{"formula": "Ti6RhAu", "sg": "Pm-3, No. 200", "xc": "DFT (r2SCAN)", "sizes of spin moments (with spin-orbit coupling, Ti) [μB]": 0.40, "net spin moment (with spin-orbit coupling) [μB per formula unit]": 1.08}
{"formula": "CoTh2Br2", "sg": "C2/m", "xc": "r²SCAN+rVV10", "width of hyperbolic range [eV]": 0.14, "mean interband ε2 from 800 to 2500 nm": 9.1}
{"formula": "AuSb2As", "sg": "Pmm2", "xc": "DFT (r2SCAN)", "interband ε2 (3 eV)": 10, "interband ε2 (5 eV)": 4.0}
{"formula": "CaNbAl11", "sg": "C2/m, No. 12", "xc": "DFT (r2SCAN)", "resistivity times mean free path along worst axis [×10⁻¹⁶ Ω m²]": 26.6}
{"formula": "FePa2S6", "sg": "P2_1/c, No. 14", "xc": "DFT (r2SCAN)", "mean Bader charge (Fe) [e]": 1.12, "mean Bader charge (Pa) [e]": 2.33, "mean Bader charge (S) [e]": -0.96}
{"formula": "CaNi2F6", "sg": "P-31m, No. 162", "xc": "r²SCAN+U", "other spins edge below the valence band top [eV]": 0.01, "other spins edge above the conduction band bottom [eV]": 0.55}
{"formula": "CsKGa2I8", "sg": "R-3", "xc": "r²SCAN+rVV10", "calculated least direct gap [eV]": 3.19, "calculated band gap with spin-orbit coupling [eV]": 2.90}
{"formula": "Pd3Se", "sg": "Cmcm, No. 63", "xc": "DFT (r2SCAN)", "interband ε2 (0.5 eV)": 56, "interband ε2 (0.75 eV)": 48, "interband ε2 (1 eV)": 34, "interband ε2 (1.25 eV)": 33, "interband ε2 (1.5 eV)": 27, "interband ε2 (2 eV)": 13}
{"formula": "KTc(SO4)2", "sg": "R-3, No. 148", "xc": "DFT (r2SCAN)", "nearest neighbours (S–O) [Å]": 1.45, "nearest neighbours (Tc–O) [Å]": 2.07, "nearest neighbours (K–O) [Å]": 2.88}
{"formula": "Ag6TeS2", "sg": "C2/m, No. 12", "xc": "hybrid DFT (HSE06)", "calculated least direct gap [eV]": 0.80, "calculated band gap with spin-orbit coupling [eV]": 0.46, "calculated least direct gap with spin-orbit coupling [eV]": 0.77}
{"formula": "MgZr5In6", "sg": "C2/m, No. 12", "xc": "DFT (r2SCAN)", "remark": "metallic, and in good metals electrons carry most of the heat", "bulk over shear modulus": 1.76, "longitudinal sound speed [km/s]": 4.69, "transverse sound speed [km/s]": 2.66, "mean sound speed [km/s]": 2.96, "Debye temperature [K]": 315, "minimum lattice thermal conductivity [W/(m K)]": 0.71}
{"formula": "Ca5As8", "sg": "C2/m", "xc": "r²SCAN+rVV10", "bulk modulus [GPa]": 50}
{"formula": "Ce2PS", "sg": "I4_1/amd, No. 141", "xc": "DFT (r2SCAN)", "mean interband ε2 from 800 to 2500 nm": 11}
{"formula": "Cu4AlSi", "sg": "Cmcm, No. 63", "xc": "DFT (r2SCAN)", "mean Bader charge (Cu) [e]": -0.40, "mean Bader charge (Al) [e]": 1.53, "mean Bader charge (Si) [e]": 0.07}
{"formula": "Y4CoNi3", "sg": "Pmm2, No. 25", "xc": "DFT (r2SCAN)", "nearest neighbours (Co–Ni) [Å]": 2.41, "nearest neighbours (Ni–Ni) [Å]": 2.44, "nearest neighbours (Y–Ni) [Å]": 2.85, "nearest neighbours (Y–Co) [Å]": 2.89}
{"formula": "HfTi3N4", "sg": "Pm-3m", "xc": "DFT (r2SCAN)", "shear modulus [GPa]": 190, "Young's modulus [GPa]": 467, "Poisson ratio": 0.23, "density [g/cm³]": 7.76, "hydrostatic bulk modulus [GPa]": 288, "universal anisotropy index": 0.18}